DFT results

When 4H-ZnS(21-30) surface in P6_3mc, No. 186 is calculated with r2SCAN, the surface energy is 0.56 J/m2.
When the (100) surface of Zn5I2O12 in Pn-3 is calculated with r2SCAN (remark: may be polar), the surface energy is 1.28 J/m2.
We ran r2SCAN+rVV10 on Ga2 Se3 Te1 Zn1(100) surface in P1, No. 1 (remark: may be polar) and found that its surface energy is 0.57 J/m2.
We ran PBEsol on C4 Mg1 O1 Si4(0001) surface in P3m1, No. 156 and found that its surface energy is 2.35 J/m2.
When Ca1 Na2 O7 P2(10-1) surface in P-1, No. 2 is calculated with r2SCAN, the surface energy is 0.63 J/m2.
We ran r2SCAN+rVV10 on the (201) surface of Ni3P in Pnma (no spin) and found that its surface energy is 2.18 J/m2.
We ran r2SCAN on the (01-12) surface of Ti2Fe3Zn in P-3m1 and found that its surface energy is 2.05 J/m2.
We ran r2SCAN on the (100) surface of LuScAs2 in I41/amd and found that its surface energy is 0.76 J/m2.